Calculated properties

Crystal	Symmetry	System	Method	Remark	Result
diamond (carbon)	-	Al_C-Va_C pair, charge -1, spin 1, about D3d symmetry, nucleus: C with 4 C at 1.52 to 1.55 Å, 1.52 Å from the atom with the most spin, mean of 6 alike	DD-PBE0 on HSE06 geometries	-	¹³C isotropic hyperfine parameter a_iso -4.15 MHz; dipolar ¹³C hyperfine coupling constant T (A∥ = a_iso + 2T) 0.43 MHz; local spin population from Voronoi analysis -0.001 electrons
free-standing single layer of 1T-SnSe2 with one adsorbed palladium atom	-	-	r²SCAN+rVV10 + spin-orbit coupling	depends on the cell's size; the adatom has sunk in, nearly as a split interstitial; such values missed their lab check	ε(+2/+1) − E_v -0.55 eV; E_c − ε(+2/+1) 1.63 eV; absolute (+2/+1) transition level (vacuum level = 0) -6.85 eV
hydroxylated α-Al2O3(0001) (15.3 bridging OH/nm²)	-	O atom (in CH3AlClO3; bonded to 2 O) of the adsorbed product of the step O-AlMeCl* + O3 → O-AlCl(CH2-OOOH)* (earlier: AlMe2Cl monomer binds at O-H and loses Me as CH4), coverage 0.73 × 10¹⁴ cm⁻²	r²SCAN ΔSCF on r²SCAN+rVV10 geometries	not checked against measurements; the product may have lower forms; less sure, as electrons probably drifted into a level that the hole pulls down	O 1s BE shift relative to gas-phase O3, O bonded to 2 O -8.36 eV; core-hole screening contribution to the O 1s shift relative to O bonded to 2 O in the gas-phase O3 molecule -2.17 eV
2H-tungsten disulphide	P63/mmc, no. 194	Va_S-Va_W pair, polytype 2H, measured unit-cell dimensions, charge q = -2	r2SCAN meta-GGA	such values missed their lab check, which had only other elements; the ground state's spin is unsure	initial-state ΔBE(S 2p) vs. defect-free crystal (single atom at r = 1.9 Å from defect center) -1.00 eV; mean initial-state S 2p binding energy shift of 2 atoms at 2.5 Å from the defect centre, relative to the pristine crystal -1.85 eV; mean initial-state W 4f binding energy shift of 2 atoms at 2.5 Å from the defect centre, relative to the pristine crystal -1.14 eV; mean initial-state S 2p binding energy shift of 2 atoms at 3.3 Å from the defect centre, relative to the pristine crystal -0.78 eV; mean initial-state W 4f binding energy shift of 2 atoms at 3.4 Å from the defect centre, relative to the pristine crystal -0.98 eV; mean initial-state S 2p binding energy shift of 2 atoms at 3.5 Å from the defect centre, relative to the pristine crystal -1.77 eV
SiHI2 adsorbed on Si-terminated PtSi(011) (axes b < a < c) precovered with 3.8 CH3 per nm²	-	periodic surface cell of 1.58 square nanometres	optB88-vdW//rev-vdW-DF2	the same calculation in rev-vdW-DF2 missed its lab check on clean surfaces	formation energy relative to HI(g), SiH4(g) and H2(g) -2.75 eV; shift in adsorption energy vs. the clean surface (positive if weaker) -0.03 eV
N2H4* → NH2NH* + H* on EtCp-precovered Rh(211) (1.7 EtCp/nm²)	-	periodic surface cell of 1.78 square nanometres	harmonic transition-state theory on RPBE//rev-vdW-DF2	-	log10 of the forward rate constant in s⁻¹ at 200 °C 6.6; log10 of the forward rate constant in s⁻¹ at 300 °C 7.7; log10 of the forward rate constant in s⁻¹ at 400 °C 8.6; log10 of the reverse reaction rate per site in s⁻¹ at unit coverages and 300 °C 3.0
gaseous CF3OCHF2	-	name: difluoromethyl trifluoromethyl ether	G0W0@ωB97X-D3(BJ)//ωB97X-D3(BJ)	not checked against measurements	binding energy of occupied level 14, counted from the highest, with levels of like energy grouped 39.0 eV; binding energy of occupied level 16, counted from the highest, with levels of like energy grouped 40.8 eV
reaction Ni(CH3CH(CH3)NC(CH3)NC(CH3)CH3)(iPr-amd)* → Ni(iPr-amd)* + CH3CH(CH3)NC(CH3)NC(CH3)CH3* on Al-terminated NiAl(100)	-	iPr-amd: N,N'-diisopropylacetamidinate	harmonic transition-state theory on optB88-vdW//rev-vdW-DF2	the same calculation in rev-vdW-DF2 missed its lab check on barriers; only an estimate, as no saddle converged	log10 of the forward rate constant in s⁻¹ at 200 °C 6.0; log10 of the forward rate constant in s⁻¹ at 300 °C 7.2; log10 of the forward rate constant in s⁻¹ at 400 °C 8.1; log10 of the reverse reaction rate per site in s⁻¹ at unit coverages and 300 °C -4.7
polar orthorhombic (Pca21) Hf0.5Zr0.5O2 with Ba on 3.12% of the cation sites and compensating vacancies on 1.56% of the O sites	-	(111) film biaxially strained by -3%, one Zr16Hf15BaO63 SQS, P reversal in 32 f.u., lowest path found, path unconstrained	GGA-PBEsol	not checked against measurements	polarization switching barrier 21.1 meV per formula unit
amorphous indium zinc oxide with an atomic In:Zn ratio of 1:2	-	O atom (bonded to 1 In and 3 Zn; 3.98 Å from the defect) at interstitial H (charge +1; as a hydroxyl; nearest metals Zn at 2.3 Å, Zn at 2.4 Å, Zn at 2.5 Å, In at 2.6 Å and Zn at 2.7 Å)	r2SCAN meta-GGA	not checked against measurements; a learned potential made the glass; includes a lasting rearrangement of the glass; without the cell's charged background, about 0.2 eV higher per unit of positive charge; with the core hole its sign may differ	O 1s XPS binding energy shift (initial-state approximation) referenced to the mean of all O sites in the defect-free film 0.53 eV; initial-state chemical shift of the O 1s XPS binding energy from the same atom's defect-free value 0.04 eV
beta-silicon nitride	-	Ir_i, charge +2, spin 1/2, about Ci symmetry, nucleus: Ir with 6 N at 2.26 to 2.54 Å, part of the defect and with the most spin	HSE06 hybrid DFT	transition-metal guests' couplings missed their lab check; the orbital term is left out, and may be large; the isotropic part lacks core polarization; in a test radical the isotropic part was over 25% off the all-electron value	anisotropic ¹⁹³Ir hyperfine constant b (A∥ = a + 2b) 16.2 MHz
bilayer of GaSe-type Ga2SSe (Se-Ga-Ga-S from the bottom) on GaS in AbbA BaaB stacking	-	stacking notation starts at the bottom, capitals mark anions, common in-plane lattice imposed on the layers	HSE06 on r²SCAN+rVV10 geometries	not checked against measurements	E_VBM − E_vac (top-side vacuum, k at 0.17 of Γ→K) -6.519 eV; share of the VBM partial charge density in layer 1 from the bottom 37 %; share of the VBM partial charge density in layer 2 from the bottom 63 %; CB edge position (M point) vs. top vacuum level -3.848 eV; layer-resolved CBM weight (layer 1, numbered bottom to top) 86 %; layer-resolved CBM weight (layer 2, numbered bottom to top) 14 %